Calculated properties

PET-OMat-S (machine-learned potential) gives orthorhombic ordered KNa0.5Li1.5NiO2 [C222] (remark: doubtful: the cell and its end members may not have kept one structure) an energy of mixing from KNa2NiO2 and KLi2NiO2 in the I4/mmm structure of 13.85 meV/atom.